- Ta2Nb2WGe5 (space group R-3m, rhombohedral): PET-OMat-S (machine-learned potential) lowest optical phonon frequency at Γ (imaginary shown as negative) 45.87 cm-1